First-principles data

NbSn2PtTe8 in P2/m was studied in r2SCAN+D3(BJ), where its mean distance from the Te site to its 3 nearest neighbours equals 2.862 Å.
C3H9Br2ITe in C2/c was studied in DFT (PBEsol), where its mean distance from the Te site to its 3 nearest neighbours equals 2.123 Å.
Within r2SCAN+rVV10, NbHfPt2Te8 in C2/m is found to have a mean distance from the Te site to its 3 nearest neighbours of 2.768 Å.
CaTe2O5 in C2/c was studied in DFT (PBEsol), where its mean distance from the Te site to its 3 nearest neighbours equals 1.925 Å.